First-principles data

| crystal | space group | system | functional | remark | surface energy [J/m²] | measured |
|---|---|---|---|---|---|---|
| delta-Ni<sub>2</sub>Al<sub>3</sub> | - | (10-10) surface plane, 10.5 Å thick | EAM (force field) | - | 1.95 | - |
| rhombohedral Co<sub>6</sub>Ir | R-3, rhombohedral | (10-11) surface plane, 12.5 Å thick | PET-OMat-S (machine-learned potential) | - | 2.54 | - |
| tetragonal ThGeTe | I4/mmm, tetragonal | (100) surface plane, 6.3 Å thick | r²SCAN | doubtful: the cells may differ in a second way, such as a distortion that only some of them made, so their differences needn't come from the stated change | 1.03 | - |
| WTiO4 | Pmma | (100) surface, 7.9 Å film | r²SCAN | - | 1.03 | - |
| hexagonal CoMn | P-6m2, hexagonal | (11-20) surface plane, 4.9 Å thick | r²SCAN | doubtful: it includes the strain energy of another functional's geometry | 1.45 | - |
| hexagonal LiC<sub>6</sub> | P6/mmm, hexagonal | (10-10) surface plane, 3.7 Å thick | GGA-PBE | - | 3.48 | - |
| hexagonal PtIr<sub>3</sub> | P6<sub>3</sub>/mmc, hexagonal | (0001) surface plane, 9.0 Å thick | rVV10 | doubtful: it includes the strain energy of another functional's geometry | 1.87 | - |
| monoclinic VTaCdO<sub>6</sub> | Cm, monoclinic | (010) surface plane, 3.7 Å thick | CHGNet 0.3.0 (machine-learned potential) | - | 0.42 | - |
| rhombohedral AlBAs<sub>2</sub> | R3m, rhombohedral | (11-20) surface plane, 9.1 Å thick | DFT-LDA | - | 0.76 | - |
| Cs6O2ICl | P-6m2 | (11-20) surface, 8.1 Å film | GGA-PBE | - | 0.06 | - |
| KF | Fm-3m | (001) surface, 21.2 Å film | PBE+D3 | doubtful: it includes the strain energy of another functional's geometry | 0.32 | - |
| cubic BN | F-43m, cubic | (110) surface plane, 10.2 Å thick | non-SCC DFTB+LJ (tight binding) | - | 1.73 | - |
| cubic LiPd<sub>3</sub> | Pm-3m, cubic | (111) surface plane, 9.0 Å thick | r²SCAN | doubtful: it includes the strain energy of another functional's geometry | 1.30 | - |
| orthorhombic TiHfO<sub>4</sub> | Pmma, orthorhombic | (100) surface plane, 5.8 Å thick | r²SCAN | - | 1.04 | - |
| hcp Ni | P63/mmc | (0001) surface, 14.1 Å film | GGA-PBE | doubtful: it includes the strain energy of another functional's geometry | 1.83 | Ni (Fm-3m): mean surface energy = 2.385 J/m² (high temperature, printed temperature unit doubtful) |
| monoclinic Ga<sub>2</sub>O<sub>3</sub> | - | (100) surface plane, 6.1 Å thick | DFT-LDA | doubtful: it includes the strain energy of another functional's geometry | 0.78 | - |
| hexagonal close-packed Rh | - | (0001) surface plane, 8.7 Å thick | MEAM (force field) | - | 2.53 | - |
| trigonal CdMgS<sub>2</sub> | P3m1, trigonal | (11-20) surface plane, 4.1 Å thick | GGA-PBE | - | 0.36 | - |
| hexagonal BiNa<sub>3</sub> | P6<sub>3</sub>/mmc, hexagonal | (0001) surface plane, 9.6 Å thick | GGA-PBEsol | - | 0.27 | - |
| tetragonal CuNiCo | I4mm, tetragonal | (110) surface plane, 3.5 Å thick | GGA-PBEsol | doubtful: it includes the strain energy of another functional's geometry | 2.68 | - |
| CaF2 | Pnma | (010) surface, 7.3 Å film | GGA-PBE | - | 0.46 | CaF2 (phase not stated): surface energy = 0.45 J/m² (78 K) |
| Ni3Ga2Sn2 | C2/m | (001) surface, 14.7 Å film | DFT-LDA | doubtful: it includes the strain energy of another functional's geometry | 1.06 | - |
| dhcp Al | - | (0001) surface plane, 6.9 Å thick | r²SCAN | - | 0.87 | Al (Fm-3m): mean surface energy = 1.1 J/m² (300 K, approximate) |
| PdPtTe2 | P-3m1 | (11-20) surface, 10.5 Å film | GGA-PBEsol | - | 0.64 | - |